Simulation summary

Ga7P3As3Sb [R3m, No. 160], Sn_Ga (site 5 of 7), substitution level 1/21
functional: BEEF-vdW
remark: doubtful: it includes the strain energy of another functional's geometry
substitutional energy: 1.3 eV

chalcopyrite CuGaS2 [I-42d, No. 122], Li_Cu, substitution level 1/10
functional: hybrid DFT (HSE06)
remark: doubtful: it includes the strain energy of another functional's geometry
substitutional energy: -1.7 eV

rutile GeO2 [P42/mnm], Ta substituting for Ge, 1 in 8
functional: MACE-MPA-0 (machine-learned potential)
substitutional energy: -3.3 eV

Ca2Pd3Zn [R-3m, No. 166], Y_Ca, substitution level 1/8
functional: BLYP
remark: doubtful: it includes the strain energy of another functional's geometry
substitutional energy: 0.0 eV

Sc2Ir6B [Fm-3m, No. 225], Nb_Sc, substitution level 1/8
functional: rev-vdW-DF2
remark: doubtful: it includes the strain energy of another functional's geometry
substitutional energy: 0.3 eV

W2MoS6 [P1, No. 1], N_S (site 5 of 6), substitution level 1/24
functional: MACE-MPA-0 (machine-learned potential)
remark: doubtful: it includes the strain energy of another functional's geometry
substitutional energy: 2.2 eV

6R-TaS2, Ni_Ta (site 2 of 2), substitution level 1/8
functional: vdW-DF-cx
remark: doubtful: it includes the strain energy of another functional's geometry
substitutional energy: 3.1 eV

Zn3SSe2 [Cm, No. 8], As_Se (site 1 of 4), substitution level 1/12
functional: DFT-PBEsol
substitutional energy: 2.0 eV

Pb7S5Se2 [C2/m], Sn substituting for Pb (site 4 of 4), 1 in 21
functional: DFT (r2SCAN)
substitutional energy: 0.6 eV

Pb4Sn3S2Te5 [P1, No. 1], Al_Sn (next to 3 S and 3 Te), substitution level 1/6
functional: BLYP
remark: doubtful: it includes the strain energy of another functional's geometry
substitutional energy: -0.4 eV

chalcopyrite CuAlTe2, Sn_Cu, substitution level 1/10
functional: PET-MAD-S 1.6 (machine-learned potential)
substitutional energy: 1.7 eV

Ta10Ge7 [P-31m, No. 162], In_Ge (6-fold site), substitution level 1/14
functional: hybrid DFT (HSE06)
substitutional energy: 2.8 eV

wurtzite SiC, Zn_Si, substitution level 1/18
functional: WC
remark: doubtful: it includes the strain energy of another functional's geometry
substitutional energy: 4.3 eV

MgZn5S3Se3 [Cm, No. 8], Au_Zn (site 4 of 5), substitution level 1/15
functional: hybrid DFT (HSE06)
substitutional energy: 3.0 eV

cubic SnTe, Bi_Te, substitution level 1/16
functional: SCAN+rVV10
remark: doubtful: it includes the strain energy of another functional's geometry
substitutional energy: 0.8 eV

Ag2Cu [P4/nmm, No. 129], Pb_Ag (13-fold site), substitution level 1/16
functional: SCAN+rVV10
remark: doubtful: it includes the strain energy of another functional's geometry
substitutional energy: 0.5 eV